DFT results

At the DFT-PBEsol level, Si8TaTi3 (space group Cm) shows a cell volume per atom of 14.1 A^3/atom.
According to DFT-PBE, Mg4O5Zn (space group I4/mmm) has a cell volume per atom of 9.7 A^3/atom.